First-principles data

Crystal & Case & Theory & Remark & Defect level (+1/0) above EV of 4H-SiC [eV] & Defect level (0/-1) above EV of 4H-SiC [eV] & Defect level (0/-2) above EV of 4H-SiC [eV] & Defect level (-1/-2) above EV of 4H-SiC [eV] \\
\hline
C on Si's site near the interface of SiO2 on 4H-SiC(1-100) & 1.3 Å into the 4H-SiC from interface 2, at a site bonded to 3 C + 1 O & r2SCAN meta-GGA & one site in one model; one charge is only metastable; the same calculation in HSE06 missed its lab check & -0.49 & 3.37 & 3.23 & 3.08 \\